Computed values

crystal	space group	system	theory	result
KAs4O6I	No. 191	-	MACE-MPA-0 (machine-learned potential)	lowest zone-center optical phonon frequency (negative if imaginary) 27.25 cm⁻¹
PbSnO2	No. 99	+1.2% biaxial strain in the (001) plane	r²SCAN+rVV10	volume per atom 18.3 A^3/atom